## H-covered Si(001)-2×1, calculated in a cell of four dimers, reaction H* + H* → H2(g) (recombinative desorption) at the two atoms of one dimer (Si-H and Si-H), 1.18 nm² cell
transition-state theory on HSE06-D3(BJ)//r²SCAN+rVV10 with a CCSD(T) cluster correction results
remark: r2SCAN+rVV10 missed its lab check on barriers
log10 of the rate coefficient for crossing the barrier, in s⁻¹, at 400 °C: -7.6
log10 of the rate coefficient for crossing the barrier, in s⁻¹, at 600 °C: -2.8
log10 of the rate coefficient for crossing the barrier, in s⁻¹, at 800 °C: 0.3
log10 of the rate coefficient for crossing the barrier, in s⁻¹, at 1000 °C: 2.3